[PBEsol] low-cristobalite SiO2(101) (single-silanol coverage: 4.9 nm⁻²), band of the antisymmetric C-H stretch of CH3 bonded to O (6 modes per cell) at the reacting site before the step O-Hf(OMe)3* + H2S → O-Hf(OMe)2(SH)* + MeOH (earlier: Hf(OMe)4 monomer binds at O-H and loses OMe as MeOH), cell area 1.6 nm² (remark: not checked against measurements): infrared band strength per cell for out-of-plane polarisation = 23 km/mol